Calculated properties

We ran r2SCAN+rVV10 on BiTe (space group P-3m1) and found that its density of states at the Fermi level with spin-orbit coupling is 0.07 per eV per atom.
We ran r2SCAN on the (100) surface of kyawthuite (BiSbO4) (space group C2/c) (ending in half a plane of Bi over O, from the bulk band edges) and found that its conduction band minimum below the vacuum level is 2.2 eV.